Q: What does DFT (LDA) give for BiLaNa2Se2S2 in P2/m (remark: doubtful: it includes the strain energy of another functional's geometry)?
A: The energy of mixing from Na2LaBiS4 and Na2LaBiSe4 in the P2/m structure is 20.82 meV/atom.